B2 ScPt / r2SCAN / plasma frequency anisotropy ωp,mid/ωp,max along the principal axes: 1 / mean interband contribution to Im ε between 800 and 2500 nm: 5.8 / average C_abs/V of a small sphere in water (λ = 700–1350 nm): 5.4 μm² per μm³ / average C_abs/V of a small sphere in water (λ = 400–700 nm): 32.8 μm² per μm³
lutetium tin oxide (Lu2SnO2) [I4/mmm, No. 139] / r2SCAN+rVV10 / plasma frequency anisotropy ωp,mid/ωp,max along the principal axes: 1